According to HSE06+D3, In4AlGaTe2Se4 in Cm has a ΔE_mix vs. Cm In2GaTeSe2 and Cm In2AlTeSe2 of 5.762 meV per atom.